Calculated properties

## Ca3In2As4 (space group C2/m)
hybrid DFT (HSE06) results
computed band gap: 0.86 eV

## BaBi2N2 (space group I4/mmm)
hybrid DFT (HSE06) results
computed band gap: 0.00 eV

## CaSnS2 (space group P4/nmm), initial space group P21/m
hybrid DFT (HSE06) results
computed band gap: 0.86 eV

## CdGa7 (space group Fm-3m)
BLYP results
computed band gap: 0.00 eV